Computed values

When Cr4SnSe8 (F-43m, cubic) (at 600 kelvin) is calculated with r2SCAN, the percentage ratio of third-order to harmonic forces under classical thermal sampling is 25, the 100 × τ_4ph⁻¹/τ_total⁻¹ for heat-carrying modes is 7 and the coherences' conductivity κ_C as a percentage of total lattice thermal conductivity is 5. We ran r2SCAN on Y2Ti2O5S2 (YTOS) (I4/mmm, tetragonal) (at 600 kelvin) and found that its percentage ratio of third-order to harmonic forces under classical thermal sampling is 22, its 100 × τ_4ph⁻¹/τ_total⁻¹ for heat-carrying modes is 11 and its coherences' conductivity κ_C as a percentage of total lattice thermal conductivity is 18. When ZrGeO4 (zirconium germanate) (I4_1/amd, tetragonal) (at 600 kelvin) is calculated with r2SCAN, the percentage ratio of third-order to harmonic forces under classical thermal sampling is 19, the 100 × τ_4ph⁻¹/τ_total⁻¹ for heat-carrying modes is 10 and the coherences' conductivity κ_C as a percentage of total lattice thermal conductivity is 11. When ordered Ba0.75Sr2.25AlO4F (P422, tetragonal) (at 600 kelvin) is calculated with r2SCAN, the percentage ratio of third-order to harmonic forces under classical thermal sampling is 21, the 100 × τ_4ph⁻¹/τ_total⁻¹ for heat-carrying modes is 21 and the coherences' conductivity κ_C as a percentage of total lattice thermal conductivity is 44. We ran r2SCAN on SC16 gallium arsenide (at 300 kelvin) and found that its percentage ratio of third-order to harmonic forces under classical thermal sampling is 17, its 100 × τ_4ph⁻¹/τ_total⁻¹ for heat-carrying modes is 6 and its coherences' conductivity κ_C as a percentage of total lattice thermal conductivity is 2. We ran r2SCAN on AlCmO3 (R-3c, rhombohedral) (at 600 kelvin) and found that its percentage ratio of third-order to harmonic forces under classical thermal sampling is 15, its 100 × τ_4ph⁻¹/τ_total⁻¹ for heat-carrying modes is 26 and its coherences' conductivity κ_C as a percentage of total lattice thermal conductivity is 22. When Sr2CaRhO6 (P21/c) (at 600 K) is calculated with r2SCAN, the percentage ratio of third-order to harmonic forces under classical thermal sampling is 23, the 100 × τ_4ph⁻¹/τ_total⁻¹ for heat-carrying modes is 16 and the coherences' conductivity κ_C as a percentage of total lattice thermal conductivity is 37. When CoFeCrO4 (Imma) (at 300 K) is calculated with r2SCAN+U, the percentage ratio of third-order to harmonic forces under classical thermal sampling is 16, the 100 × τ_4ph⁻¹/τ_total⁻¹ for heat-carrying modes is 3 and the coherences' conductivity κ_C as a percentage of total lattice thermal conductivity is 1. We ran r2SCAN on Er2SiO4Se (Pbcm, orthorhombic) (at 300 kelvin) and found that its percentage ratio of third-order to harmonic forces under classical thermal sampling is 14, its 100 × τ_4ph⁻¹/τ_total⁻¹ for heat-carrying modes is 5 and its coherences' conductivity κ_C as a percentage of total lattice thermal conductivity is 10. When SrSiN2 (P2_1/c, monoclinic) (at 300 kelvin) is calculated with r2SCAN, the percentage ratio of third-order to harmonic forces under classical thermal sampling is 13, the 100 × τ_4ph⁻¹/τ_total⁻¹ for heat-carrying modes is 10 and the coherences' conductivity κ_C as a percentage of total lattice thermal conductivity is 9. When KAu(IO3)4 (P1, triclinic) (at 300 kelvin) is calculated with r2SCAN, the percentage ratio of third-order to harmonic forces under classical thermal sampling is 16, the 100 × τ_4ph⁻¹/τ_total⁻¹ for heat-carrying modes is 18 and the coherences' conductivity κ_C as a percentage of total lattice thermal conductivity is 29. When CsVS2 (C2/c, monoclinic) (at 300 kelvin) is calculated with r2SCAN+rVV10, the percentage ratio of third-order to harmonic forces under classical thermal sampling is 19, the 100 × τ_4ph⁻¹/τ_total⁻¹ for heat-carrying modes is 15 and the coherences' conductivity κ_C as a percentage of total lattice thermal conductivity is 4.